{"compound": "CdHgZn2Se3S", "space_group": "Pm", "method": "PBEsol", "mean interatomic distance between sulfur and its 4 nearest neighbouring atoms [Å]": 2.439, "mean interatomic distance between selenium and its 4 nearest neighbouring atoms [Å]": 2.546}
{"compound": "Cu4SeSO10", "space_group": "Cm, monoclinic", "method": "PBE", "mean interatomic distance between sulfur and its 4 nearest neighbouring atoms [Å]": 1.503, "mean interatomic distance between selenium and its 4 nearest neighbouring atoms [Å]": 1.684}
{"compound": "ordered BeZn2TeS0.5Se1.5", "space_group": "Cm, monoclinic", "method": "PBEsol", "mean interatomic distance between sulfur and its 4 nearest neighbouring atoms [Å]": 2.275, "mean interatomic distance between tellurium and its 4 nearest neighbouring atoms [Å]": 2.517}